Calculated properties

## ordered W₀.₂₅Mo₀.₇₅Se₀.₅Te₁.₅ [P6̄m2], shear strain of +1.12% between the [112̄0] and [11̄00] directions
PBE0@PBE results
calculated band gap E_g: 1.44 eV

## CdSnPSb [R3m], at 6 GPa
DFT (PBEsol) results
volumetric change: -9.331 %

## scandium tin bismuth oxide (ScSn₂BiO₆) [Imm2]
DFT (PBE) results
calculated smallest direct gap: 0.922 eV

## vanadium niobium oxide (VNbO₄) [Cmmm], +1% isotropic strain within the (010) plane
PBE+rVV10L results
net magnetization: 0.31 Bohr magnetons per atom

## α-MoSi2 [I4/mmm], +2.4% uniaxial strain along [001], other dimensions held
DFT (PBE) results
minimum optical phonon frequency ω_min at the Γ point (imaginary modes negative): 259.7 cm^-1

## L10 FeNi, +1% isotropic strain within the (001) plane
EAM (force field) results
minimum optical phonon frequency ω_min at the Γ point (imaginary modes negative): 387.5 cm^-1

## W2Mo2Se5Te3 [P3m1], -3% uniaxial strain along [11-20]
HSE06@PBE results
remark: doubtful: the k-points may have missed a band edge, or a crossing of bands
calculated smallest direct gap: 1.352 eV

## Hf1 Nb1 O6 Pb1 Sr1 [F4̄3m], under biaxial strain of -1.5% in the (001) plane, other dimensions fixed
DFT (PBEsol) results
mean NN distance: 2.158 Å
distance from hafnium to the closest atom in its first coordination shell: 2.028 Å
largest Hf–ligand distance in the first coordination shell: 2.059 Å

## enargite-type copper selenophosphate, +0.5% isotropic strain within the (100) plane
DFT (PBEsol) results
E_strained − E_unstrained: 0.360 meV atom⁻¹
mean in-plane normal stress in the tension-positive convention: 0.647 GPa

## Mo2 N5 Si2 V1 [R3m]
DFT (r2SCAN) results
remark: doubtful: it includes the strain energy of another functional's geometry
formation enthalpy: -0.53 eV atom⁻¹

## SiGe [Pmma]
DFT (PBEsol) results
minimum optical phonon frequency ω_min at the Γ point (imaginary modes negative): 93.53 cm^-1

## iron oxide (Fe₇O₈) [R3̄m], uniaxial [0001] strain of -3%
DFT (PBEsol) results
remark: doubtful
net magnetization: 0.28 Bohr magnetons per atom

## S1 Se1 Sn3 Te1 [P3m1]
DFT (r2SCAN) results
atomic volume: 28.4 A^3/atom

## ordered Cd₀.₅Zn₀.₅O [P4̄m2], shear strain of +3% between the [110] and [001] directions
DFT-LDA results
remark: without LO-TO splitting
highest-frequency Γ mode without LO–TO splitting: 517 cm^-1

## Al1 Ba1 Ga1 H2 O3 [P6̄2c]
DFT (PBEsol) results
formation enthalpy: -1.80 eV atom⁻¹

## W3Ge2Si4 [Cm]
DFT-LDA results
remark: doubtful
density of electronic states g(E) within roughly 0.2 eV on either side of the Fermi level: 0.120 states/eV per atom

## thallium(I) selenide, freestanding sheet
DFT (PBEsol) results
calculated smallest direct gap: 1.534 eV

## sodium thallium iron fluoride (NaTl₂FeF₆) [Fm3̄m]
PBE+U results
net magnetization: 0.50 Bohr magnetons per atom

## titanium disulfide, freestanding sheet, with the lattice vectors of HfS₂
DFT (PBE) results
calculated band gap E_g: 0.61 eV

## ordered In₀.₈₇₅Ga₀.₁₂₅Te₀.₅Se₀.₅ [Pm], uniaxial [100] strain of +1%
MACE-MPA-0+D3(BJ) (machine-learned potential) results
E_strained − E_unstrained: 0.446 meV atom⁻¹
stress along the uniaxial loading direction (positive for tension): 0.447 GPa

## barium titanium lead oxide (Ba₂TiPbO₆) [Fm3̄m]
LAK results
directional harmonic mean hole mass ⟨1/m_h*⟩⁻¹: 1.229 m₀

## manganese niobium chloride (MnNbCl₆) [P3̄1m], with the lattice vectors of MnNbBr₆
DFT (PBE) results
net magnetization: 0.50 Bohr magnetons per atom

## As4 Ge3 [P4̄3m]
DFT (PBEsol) results
remark: doubtful: the gap is so narrow that the bands may be crossed or inverted
calculated smallest direct gap: 0.273 eV

## ordered Sn₀.₁Si₀.₉ [I4̄m2]
PET-MAD-S 1.6 (machine-learned potential) results
bulk modulus: 81 GPa

## Ca8 Ge2 O14 V1 [C2]
PBE+U results
maximum atom-resolved spin moment: 0.960 Bohr magnetons

## calcium iron silicide (CaFeSi) [P6₃/mmc]
DFT (PBE) results
maximum atom-resolved spin moment: 1.270 Bohr magnetons

## ordered InSe₀.₅S₀.₅ [P3m1]
HSE06@PBE results
calculated smallest direct gap: 1.085 eV

## hafnium niobium nitride (HfNb₃N₄) [R3̄m]
revTPSS results
density of electronic states g(E) within roughly 0.2 eV on either side of the Fermi level: 0.391 states/eV per atom

## C1 Si1 Ta2 [R3̄m]
PET-MAD-S 1.6 (machine-learned potential) results
atomic volume: 13.7 A^3/atom

## In2Ga2PSbAs2 [C2]
DFT (PBE) results
lattice parameter a: 13.32 Å
b-axis length: 6.041 Å
cell length c: 6.040 Å
D_calc: 5.124 g/cc
mean NN distance: 2.512 Å
conventional unit-cell parameter β: 116.4 deg

## barium calcium manganese phosphide (Ba₂CaMnP₃) [Cmce]
DFT (PBE) results
formation enthalpy: -0.91 eV atom⁻¹

## NaAuClI [Pmm2]
PBEsol+D3 results
calculated band gap E_g: 0.69 eV